* Sc3MgPtP5 (space group P21/m): r2SCAN+rVV10 net magnetic moment 0.0 μB/atom